Computed values

DFT (r2SCAN) predicts that Ir_Al in ordered Ga0.75Al0.25P in P-43m (ordered phase of the alloy) has a Bader charge of the Ir atom in charge state +2 of -0.15 e and a Bader charge of the Ir atom in charge state +1 of -0.15 e.
DFT (r2SCAN) gives Ir_Zr in tetragonal ZrO2 (remark: this charge state isn't settled) a Bader charge of the Ir atom in charge state +7 of 2.48 e.